According to HSE06 on r2SCAN geometries, an In atom (bonded to 6 O; 3.88 Å from the defect) at an O vacancy (charge +2; the missing O was bonded to 1 In and 2 Ga; nearest metals Ga at 2.2 Å, Ga at 2.3 Å, In at 2.5 Å, Ga at 2.8 Å and Ga at 3.6 Å) in amorphous In-Ga-O with In:Ga = 1:1 (remark: such values missed their lab check, which had only other elements; a learned potential made the glass) has a ¹¹⁵In C_Q of 194 MHz. At the LAK on r2SCAN geometries level, an In atom (bonded to 6 O; to 7 O without the defect; 2.55 Å from the defect) at an O vacancy (charge +2; the missing O was bonded to 4 In; nearest metals In at 2.0 Å, In at 2.6 Å, In at 2.6 Å, In at 2.7 Å and In at 3.6 Å) in a-In–Ga–Zn–O with cation ratio In:Ga:Zn = 4:1:1 (remark: such values missed their lab check, which had only other elements; a learned potential made the glass; includes a lasting rearrangement of the glass; the sign means little, as η is near 1) shows a ¹¹⁵In C_Q of 136 MHz. At the r2SCAN level, an In atom (bonded to 5 O; to 6 O without the defect; 3.16 Å from the defect) at interstitial H (charge -1; as a hydroxyl; nearest metals Zn at 2.5 Å, Zn at 2.6 Å, Zn at 2.7 Å, Zn at 2.8 Å and Zn at 2.9 Å) in amorphous In-Zn-O with In:Zn = 1:2 (remark: such values missed their lab check, which had only other elements; a learned potential made the glass; it may ionize in a larger cell; metals trap two of the electrons, and in HSE06 such forms are almost never as stable as charge +1; includes a lasting rearrangement of the glass) shows a ¹¹⁵In C_Q of -201 MHz and an EFG tensor asymmetry of 0.44. At the r2SCAN with semicore states level, an In atom (bonded to 5 O at 2.07 to 2.15 Å) in a-In–Ga–Zn–O with cation ratio In:Ga:Zn = 3:2:1 (quenched structure 3, no defects) (remark: such values missed their lab check, which had only other elements; a learned potential made the glass) shows a ¹¹⁵In C_Q of 217 MHz. At the r2SCAN level, an In atom (bonded to 6 O; 2.77 Å from the defect) at an O vacancy with one H 4.2 Å away (charge -1; as H on metal; the missing O was bonded to 2 In and 2 Ga; the metals nearest to the vacant site are In at 1.6 Å, Zn at 1.8 Å, Ga at 1.9 Å, Ga at 3.1 Å and Ga at 3.6 Å) in a-In–Ga–Zn–O with cation ratio In:Ga:Zn = 2:3:1 (remark: such values missed their lab check, which had only other elements; a learned potential made the glass; it may ionize in a larger cell; metals trap two of the electrons, and in HSE06 such forms are almost never as stable as charge +1) shows a ¹¹⁵In C_Q of 181 MHz and an EFG tensor asymmetry of 0.29. According to HSE06 on r2SCAN geometries, an In atom (bonded to 5 O; to 6 O without the defect; 2.81 Å from the defect) at an O vacancy (charge 0; the missing O was bonded to 4 In; nearest metals In at 2.0 Å, In at 2.1 Å, In at 2.3 Å, In at 2.8 Å and In at 3.4 Å) in amorphous In2O3 (remark: such values missed their lab check, which had only other elements; a learned potential made the glass; the structure isn't a minimum in HSE06; it may ionize in a larger cell; the sign means little, as η is near 1) has a ¹¹⁵In C_Q of 55 MHz. At the LAK on r2SCAN geometries level, an In atom (bonded to 5 O; 3.21 Å from the defect) at interstitial H (charge -1; as H on metal; nearest metals In at 1.8 Å, In at 1.9 Å, In at 2.9 Å, In at 3.2 Å and In at 3.3 Å) in amorphous In-Ga-O with In:Ga = 3:1 (remark: such values missed their lab check, which had only other elements; a learned potential made the glass; usually not the lowest form at this charge) shows a ¹¹⁵In C_Q of 254 MHz. At the r2SCAN level, an In atom (bonded to 6 O; 3.80 Å from the defect) at an O vacancy (charge 0; the missing O was bonded to 2 Ga and 1 Zn; nearest metals Ga at 1.0 Å, Ga at 2.0 Å, Zn at 2.4 Å, Zn at 3.1 Å and Zn at 3.6 Å) in amorphous In-Ga-Zn oxide (In:Ga:Zn = 1:3:6) (remark: such values missed their lab check, which had only other elements; a learned potential made the glass) shows a ¹¹⁵In C_Q of 221 MHz and an EFG tensor asymmetry of 0.54. According to r2SCAN with semicore states, an In atom (bonded to 5 O at 2.06 to 2.17 Å) in amorphous In-Zn oxide (In:Zn = 1:1) (defect-free, quenched sample 7) (remark: such values missed their lab check, which had only other elements; a learned potential made the glass) has a ¹¹⁵In C_Q of -243 MHz. According to LAK on r2SCAN geometries, an In atom (neighbours O at 2.08, 2.15, 2.19, 2.25 and 2.61 Å; H at 1.82 Å; nearest metal In at 3.04 Å; 1.82 Å from the defect) at interstitial H (charge -1; as H on metal; nearest metals In at 1.8 Å, In at 1.9 Å, Zn at 2.6 Å, In at 3.2 Å and Zn at 3.5 Å) in amorphous In-Zn-O with In:Zn = 2:1 (remark: such values missed their lab check, which had only other elements; a learned potential made the glass; usually not the lowest form at this charge) has a ¹¹⁵In C_Q of 315 MHz and an EFG tensor asymmetry of 0.17. At the r2SCAN level, an In atom (bonded to 5 O; to 6 O without the defect; 2.48 Å from the defect) at an O vacancy (charge +2; the missing O was bonded to 4 In; nearest metals In at 2.3 Å, In at 2.5 Å, In at 2.5 Å, In at 3.1 Å and In at 3.6 Å) in a-In–Ga–Zn–O with cation ratio In:Ga:Zn = 10:1:1 (remark: such values missed their lab check, which had only other elements; a learned potential made the glass) shows a ¹¹⁵In C_Q of 366 MHz and an EFG tensor asymmetry of 0.04. At the r2SCAN level, an In atom (bonded to 5 O; 3.49 Å from the defect) at an O vacancy with one H 3.9 Å away (charge -1; as H on metal; the missing O was bonded to 2 In and 1 Zn; the metals nearest to the vacant site are Ga at 1.1 Å, Zn at 1.8 Å, Zn at 2.0 Å, In at 3.3 Å and Zn at 3.4 Å) in a-In–Ga–Zn–O with cation ratio In:Ga:Zn = 3:1:1 (remark: such values missed their lab check, which had only other elements; a learned potential made the glass; it may ionize in a larger cell; metals trap two of the electrons, and in HSE06 such forms are almost never as stable as charge +1) shows a ¹¹⁵In C_Q of 142 MHz and an EFG tensor asymmetry of 0.36. According to r2SCAN with semicore states, an In atom (bonded to 5 O at 2.07 to 2.20 Å) in amorphous In-Zn oxide (In:Zn = 5:1) (defect-free, quenched sample 3) (remark: such values missed their lab check, which had only other elements; a learned potential made the glass; the sign means little, as η is near 1) has a ¹¹⁵In C_Q of 143 MHz. According to HSE06 on r2SCAN geometries, an In atom (bonded to 6 O; 3.88 Å from the defect) at an O vacancy holding one H (charge -1; as H on metal; the missing O was bonded to 3 Ga; nearest metals Ga at 1.7 Å, Ga at 1.7 Å, Ga at 1.7 Å, Ga at 3.5 Å and Ga at 3.7 Å) in a-In–Ga–Zn–O with cation ratio In:Ga:Zn = 1:4:1 (remark: such values missed their lab check, which had only other elements; a learned potential made the glass; metals trap two of the electrons, and in HSE06 such forms are almost never as stable as charge +1) has a ¹¹⁵In C_Q of 138 MHz. At the HSE06 on r2SCAN geometries level, an In atom (with a share of the trapped electrons; neighbours O at 2.14, 2.16, 2.17 and 2.22 Å; nearest metal In at 2.93 Å; 1.98 Å from the defect) at an O vacancy (charge 0; the missing O was bonded to 2 In and 1 Zn; nearest metals In at 2.0 Å, In at 2.1 Å, Zn at 2.6 Å, Zn at 2.8 Å and Zn at 3.4 Å) in amorphous In-Zn-O with In:Zn = 1:3 (remark: such values missed their lab check, which had only other elements; a learned potential made the glass; it may ionize in a larger cell) shows a ¹¹⁵In C_Q of 170 MHz and an EFG tensor asymmetry of 0.70. According to r2SCAN, an In atom (with a share of the trapped electrons; neighbours O at 2.14, 2.15 and 2.20 Å; nearest metal Ga at 2.77 Å; 1.7 Å from the defect) at an O vacancy holding one H (charge -1; as H on metal; the missing O was bonded to 2 In and 1 Ga; nearest metals Ga at 1.6 Å, In at 1.7 Å, In at 2.4 Å, Zn at 3.3 Å and Zn at 3.7 Å) in a-In–Ga–Zn–O with cation ratio In:Ga:Zn = 5:1:6 (remark: such values missed their lab check, which had only other elements; a learned potential made the glass; it may ionize in a larger cell; metals trap two of the electrons, and in HSE06 such forms are almost never as stable as charge +1) has a ¹¹⁵In C_Q of 308 MHz and an EFG tensor asymmetry of 0.48. According to LAK on r2SCAN geometries, an In atom (bonded to 6 O; 2.98 Å from the defect) at interstitial H (charge +1; as a hydroxyl; nearest metals Zn at 2.3 Å, Zn at 2.5 Å, Ga at 2.7 Å, Ga at 3.0 Å and In at 3.0 Å) in melt-quenched amorphous InGaZnO4 (quench rate 270 K/ps) (remark: such values missed their lab check, which had only other elements; a learned potential made the glass) has a ¹¹⁵In C_Q of -174 MHz. At the LAK on r2SCAN geometries level, an In atom (bonded to 5 O; 3.29 Å from the defect) at an O vacancy holding one H (charge +1; as H on metal; the missing O was bonded to 1 In and 2 Ga; nearest metals Ga at 1.8 Å, Ga at 2.2 Å, In at 3.3 Å, In at 3.4 Å and Ga at 3.5 Å) in a-In–Ga–Zn–O with cation ratio In:Ga:Zn = 1:2:1 (remark: such values missed their lab check, which had only other elements; a learned potential made the glass) shows a ¹¹⁵In C_Q of 289 MHz. At the LAK on r2SCAN geometries level, an In atom (bonded to 6 O at 2.05 to 2.48 Å) in a-In–Ga–Zn–O with cation ratio In:Ga:Zn = 2:1:2 (quenched structure 7, no defects) (remark: such values missed their lab check, which had only other elements; a learned potential made the glass) shows a ¹¹⁵In C_Q of -307 MHz. According to r2SCAN, an In atom (bonded to 6 O; 3.98 Å from the defect) at an O vacancy holding one H (charge -1; as H on metal; the missing O was bonded to 4 In; nearest metals In at 2.1 Å, In at 2.2 Å, In at 2.3 Å, In at 2.4 Å and Ga at 2.7 Å) in amorphous In-Ga-O with In:Ga = 2:1 (remark: such values missed their lab check, which had only other elements; a learned potential made the glass; it may ionize in a larger cell; metals trap two of the electrons, and in HSE06 such forms are almost never as stable as charge +1) has a ¹¹⁵In C_Q of -187 MHz and an EFG tensor asymmetry of 0.73. At the r2SCAN level, an In atom (neighbours O at 2.01, 2.13, 2.14, 2.18 and 2.53 Å; nearest metal Ga at 3.06 Å; 3.88 Å from the defect) at an O vacancy (charge +2; the missing O was bonded to 2 In and 2 Ga; nearest metals In at 2.0 Å, Ga at 2.3 Å, Ga at 2.4 Å, In at 2.5 Å and In at 3.5 Å) in amorphous In-Ga oxide (In:Ga = 1:2) (remark: such values missed their lab check, which had only other elements; a learned potential made the glass) shows a ¹¹⁵In C_Q of -359 MHz and an EFG tensor asymmetry of 0.32. According to r2SCAN, an In atom (bonded to 6 O; 2.82 Å from the defect) at interstitial H (charge -1; as a hydroxyl; nearest metals Zn at 2.3 Å, In at 2.5 Å, Zn at 2.6 Å, In at 2.8 Å and In at 2.8 Å) in a-In–Ga–Zn–O with cation ratio In:Ga:Zn = 2:1:3 (remark: such values missed their lab check, which had only other elements; a learned potential made the glass; it may ionize in a larger cell; metals trap two of the electrons, and in HSE06 such forms are almost never as stable as charge +1) has a ¹¹⁵In C_Q of 214 MHz and an EFG tensor asymmetry of 0.26. According to HSE06 on r2SCAN geometries, an In atom (bonded to 6 O; 3.59 Å from the defect) at an O vacancy (charge +2; the missing O was bonded to 3 Ga; nearest metals Ga at 1.9 Å, Ga at 2.2 Å, Ga at 2.8 Å, Ga at 3.0 Å and Ga at 3.3 Å) in amorphous In-Ga-O with In:Ga = 1:5 (remark: such values missed their lab check, which had only other elements; a learned potential made the glass; includes a lasting rearrangement of the glass) has a ¹¹⁵In C_Q of -234 MHz. According to r2SCAN, an In atom (with a share of the trapped electrons; neighbours O at 2.07, 2.20, 2.23, 2.35 and 2.40 Å; nearest metal Zn at 3.02 Å; 1.93 Å from the defect) at an O vacancy (charge 0; the missing O was bonded to 2 In, 1 Ga and 1 Zn; nearest metals Ga at 1.6 Å, In at 1.9 Å, Zn at 2.3 Å, In at 2.7 Å and Ga at 3.0 Å) in amorphous In-Ga-Zn oxide (In:Ga:Zn = 1:1:2) (remark: such values missed their lab check, which had only other elements; a learned potential made the glass; includes a lasting rearrangement of the glass) has a ¹¹⁵In C_Q of 91 MHz and an EFG tensor asymmetry of 0.70. At the HSE06 on r2SCAN geometries level, an In atom (bonded to 6 O; 3.47 Å from the defect) at an O vacancy holding one H (charge -1; as H on metal; the missing O was bonded to 1 In and 3 Zn; nearest metals Zn at 1.7 Å, Zn at 1.9 Å, In at 2.1 Å, Zn at 2.6 Å and Zn at 2.9 Å) in amorphous In-Zn oxide (In:Zn = 1:5) (remark: such values missed their lab check, which had only other elements; a learned potential made the glass; it may ionize in a larger cell; metals trap two of the electrons, and in HSE06 such forms are almost never as stable as charge +1) shows a ¹¹⁵In C_Q of 222 MHz.